Simulation summary

r²SCAN run on cubic antiperovskite lithium oxychloride finished: clamped-ion permittivity ε∞ computed with the r2SCAN functional = 2.98